Computed values

rev-vdW-DF2 run on SiHCl2 adsorbed on Ni-terminated δ-Ni2Si(100) (axes b < a < c) precovered with 5.7 Cl per nm², 1.05 nm² cell (remark: the layer rearranges into a higher form than its reference, and a lower one may exist) finished: shortest bond from adsorbate Si to surface Ni = 2.25 Å, shortest bond from adsorbate H to surface Ni = 1.59 Å, Cl-Si bond length within the adsorbate = 2.06 Å, Si-H bond length within the adsorbate = 1.71 Å